crystal; symmetry; theory; volume [Å³ per atom]
orthorhombic TiNaSSe; Pmm2, No. 25; SevenNet-0 (machine-learned potential); 26.9
tetragonal Ru2MoTi; P4/mmm, No. 123; WC; 14.3